First-principles data

compound & symmetry & case & functional & result & experiment \\
\hline
AlNb & Cmmm & - & DFT-r2SCAN & a-axis lattice constant 3.736 Å; lattice constant b 4.223 Å; c-axis length 4.220 Å; theoretical density 5.980 g/cm3; ⟨d_NN⟩ 2.818 Å & - \\
2H-tungsten disulfide & P63/mmc & - & HSE06+D3 & a-axis lattice constant 3.144 Å; c-axis length 12.58 Å; theoretical density 7.648 g/cm3; ⟨d_NN⟩ 2.391 Å; minimum first-shell distance around S 2.391 Å; distance from sulfur to the furthest atom in its first coordination sphere 2.391 Å & a = 3.158, c = 12.34 Å (single crystal, X-ray diffraction), density = 7.5 g/cm³ (tungstenite, hexagonal, 283 K) \\
KNaNb2O6 & Pm & -2.25% biaxial strain in the (001) plane & DFT-r2SCAN & a-axis lattice constant 3.960 Å; lattice constant b 3.852 Å; c-axis length 8.275 Å; theoretical density 4.525 g/cm3; ⟨d_NN⟩ 2.021 Å; perpendicular strain ε_⊥ along the (001) normal 3.787 % & unstrained Na0.5K0.5NbO3 (alloy, Amm2): density = 4.46 g/cm³ (ceramic, hot pressed, 98.9% dense) \\
Cu5Ge & R32 & biaxially strained by +0.8% in the (0001) plane & DFT-r2SCAN & a-axis lattice constant 4.491 Å; c-axis length 12.50 Å; theoretical density 8.909 g/cm3; ⟨d_NN⟩ 2.561 Å; minimum first-shell distance around Ge 2.566 Å; distance from germanium to the furthest atom in its first coordination sphere 2.593 Å & - \\
Na2AcBiSe4 & P2/m & - & DFT-HSE06 & a-axis lattice constant 7.475 Å; lattice constant b 4.353 Å; c-axis length 7.518 Å; theoretical density 5.751 g/cm3; ⟨d_NN⟩ 3.016 Å; angle β between the conventional lattice vectors a and c 109.6 degrees & - \\
RhLiS2 & R-3m & - & DFT-HSE06 & a-axis lattice constant 3.532 Å; c-axis length 17.44 Å; theoretical density 4.600 g/cm3; ⟨d_NN⟩ 2.445 Å & - \\
CoCN2 & P63/mmc & - & DFT-r2SCAN & a-axis lattice constant 2.989 Å; c-axis length 9.144 Å; theoretical density 4.646 g/cm3; ⟨d_NN⟩ 1.430 Å & - \\
CsRbMg2Sb2 & P4mm & - & DFT-r2SCAN & a-axis lattice constant 4.916 Å; c-axis length 8.846 Å; theoretical density 3.966 g/cm3; ⟨d_NN⟩ 3.218 Å; average distance from Cs to its 18 nearest neighbors 4.298 Å & - \\